Calculated properties

Task: estimate the RPA@r²SCAN result for ScIn3Se6 (scandium indium selenide) [R3, No. 146].
Answer: formation energy -0.9 eV atom⁻¹

Task: estimate the GAM result for Na2Ag3Br5 (sodium silver bromide) [C2/m, No. 12].
Answer: formation energy -1.0 eV atom⁻¹

Task: estimate the r²SCAN result for ZnHg3CdSTe4 [Cm, No. 8].
Answer: formation energy -0.4 eV atom⁻¹

Task: estimate the r²SCAN result for CaSc2HfO6 (calcium scandium hafnium oxide) [R-3, No. 148].
Answer: formation energy -3.7 eV atom⁻¹

Task: estimate the HSE06 result for β-Al2TiO5 [Cmcm].
Answer: formation energy -3.2 eV atom⁻¹
Measurements on it find a formation enthalpy of -2625.5 kJ/mol (298 K).

Q: What does LDA give for ZnCdSi2Sb4 [I-4, No. 82]?
A: The formation energy is 0.1 eV atom⁻¹.

Q: What does HSE06 give for TiTaW2Mo4 [P4/mmm] (remark: doubtful: it includes the strain energy of another functional's geometry)?
A: The formation energy is -0.1 eV atom⁻¹.

Q: What does vdW-DF-cx give for intermetallic VMo3Cu4Al4 [I4mm, No. 107] (remark: doubtful: it includes the strain energy of another functional's geometry)?
A: The formation energy is -0.1 eV atom⁻¹.